otherwise hydrogen-covered silicon (001)-(2×1) surface with SB steps in the rebonded configuration, reaction CH3* + H* → CH4(g) (recombinative desorption) at the two atoms of the upper terrace's last dimer (Si-CH3 and Si-H), 4.73 nm² surface cell; RPBE//r2SCAN+rVV10 (remark: r2SCAN+rVV10 missed its lab check on barriers; a bare dimer is flat rather than buckled in some state); activation barrier: 2.71 eV; reverse activation barrier measured from the adsorbed final state: 1.19 eV
otherwise hydrogen-terminated Ge(110) surface, reaction I* + H* → HI(g) (recombinative desorption) at two bonded surface atoms (Ge-I and Ge-H), 1.36 nm² surface cell; HSE06-D3(BJ)//r2SCAN+rVV10 with a CCSD(T) cluster correction (remark: r2SCAN+rVV10 missed its lab check on barriers); activation barrier: 2.10 eV; reverse activation barrier measured from the adsorbed final state: 0.05 eV; effective energy barrier including the desorption step (largest climb from any state to any later state): 2.50 eV
NH2/NH-terminated β-Si3N4(0001) (6.0 and 6.0 nm⁻², respectively), reaction N-H* + SiHMe3 → N-SiMe3* + H2 (first ligand exchange), 1.50 nm² supercell; rev-vdW-DF2//r2SCAN+rVV10 (remark: r2SCAN+rVV10 missed its lab check on barriers); activation energy from the adsorbed state: 1.79 eV; ETS relative to the separated reactants: 1.45 eV; E(TS) − E(adsorbed products): 2.21 eV; overall Ea (max. rise from any state to a later state, incl. desorption): 1.79 eV
a-SiO2 (4.1 OH/nm²), reaction O-H* + O-SiHMe(OEt)* → (O)2SiHMe* + EtOH (later ligand exchange; following O-H* + SiHMe(OEt)2 → O-SiHMe(OEt)* + EtOH; the grafted Si is bonded to one O of the surface), 1.45 nm² supercell; HSE06-D3(BJ)//r2SCAN+rVV10 with a CCSD(T) cluster correction (remark: r2SCAN+rVV10 missed its lab check on barriers; one patch of a glass that a learned potential made; the reference surface relaxed to a lower form); activation energy: 1.57 eV; E(TS) − E(adsorbed products): 1.14 eV
hydroxylated monoclinic ZrO2(-111), with 2.3 terminal OH, 2.3 bridging OH and 2.3 H2O per nm², reaction O-H* + SiH3(NiPr2) → O-SiH3* + HNiPr2 (first ligand exchange), 1.33 nm² cell; r2SCAN+rVV10 (remark: this method missed its lab check on barriers; other bonds change too); activation energy from the adsorbed state: 0.09 eV; transition state energy with respect to the isolated reactants: -1.01 eV; reverse activation barrier measured from the adsorbed final state: 0.40 eV
slab of AlN(10-10) with one OH adsorbed at each top-layer Al site and one H at each top-layer N site, etch step *Al + *NH2 + HCl(g) → *Al-Cl + NH3(g) (HCl turning NH2 into NH3; once the site has reacted with 1 HCl), 0.93 nm² surface cell; rev-vdW-DF2//r2SCAN+rVV10 (remark: not checked against measurements; a barrierless path may exist; includes the relief of any strain from the step before; the path doesn't form the gaseous product; the surface is metastable, as it has a lower form); activation energy from the adsorbed state: 2.90 eV; barrier height relative to the separated reactants: 2.46 eV
clean InP(110) surface, reaction SbH3(g) → SbH2* + H* (dissociative adsorption; SbH2 goes to the In atom and H to the P atom) at two bonded surface atoms (bare In and bare P), 1.47 nm² supercell; r2SCAN+rVV10 (remark: this method missed its lab check on barriers); activation energy from the adsorbed state: 0.97 eV; ETS relative to the separated reactants: 0.30 eV; activation energy of the backward reaction: 1.51 eV
hydroxylated beta-Ga2O3 (010) surface with 5.8 terminal and 5.8 bridging OH groups per square nanometre, reaction O-H* + Ga(iPr)3 → O-Ga(iPr)2* + C3H8 (first ligand exchange), 1.37 nm² surface cell; HSE06-D3(BJ)//r2SCAN+rVV10 (remark: r2SCAN+rVV10 missed its lab check on barriers); activation energy from the adsorbed state: 0.96 eV; transition state energy with respect to the isolated reactants: -0.42 eV; reverse activation barrier measured from the adsorbed final state: 1.89 eV; effective energy barrier including the desorption step (largest climb from any state to any later state): 0.96 eV